Computed values

We ran r2SCAN+rVV10 on the reaction CH3* + H* → CH4(g) (recombinative desorption) at facing atoms of two dimer rows (Si-CH3 and Ge-H) on otherwise clean Si(001)-2×1 (2.36 nm² cell) (remark: a bare dimer is flat rather than buckled in some state) and found that its TS bond length of the new C-H bond is 1.39 Å, its TS bond length of the scissile Si-C bond is 2.36 Å, its TS bond length of the scissile Ge-H bond is 1.89 Å and its TS imaginary frequency (lower bound) is 1109 cm⁻¹.
When the etch step (*Si)3CH + H(g) → (*Si)2CH2 + *Si• (H• breaking the C-Si back bond, from the C side) on 4H-SiC(000-1) with a monolayer of H (one on each outermost C atom) (simulation cell of 0.98 nm²) is calculated with r2SCAN+rVV10 (remark: on the hexagonally stacked one of this polytype's two terraces), the C-H distance at the transition state (a bond that the reaction forms) is 1.28 Å, the scissile C–Si bond length in the transition structure is 2.04 Å and the TS imaginary frequency (lower bound) is 736 cm⁻¹.
When the reaction Et* → CH2=CH2* + H* (ligand's decomposition on a metal; following C2H6 → Et* + H) on pristine Ta(110) surface (A = 1.23 nm² per surface cell) is calculated with r2SCAN+rVV10, the d(C–H) at the TS (bond cleaved) is 1.54 Å and the lower bound on the TS imaginary frequency is 1078 cm⁻¹.
When the reaction C2H5* + H* → C2H6(g) (recombinative desorption) at two top atoms that face each other across a trough (Al-C2H5 and N-H) on otherwise clean AlN(10-10) (in-plane supercell area of 1.23 nm²) is calculated with r2SCAN+rVV10 (remark: the saddle covers only part of the step), the TS bond length of the new C-H bond is 1.39 Å, the TS bond length of the scissile Al-C bond is 2.14 Å, the TS bond length of the scissile N-H bond is 1.41 Å and the TS imaginary frequency (lower bound) is 1307 cm⁻¹.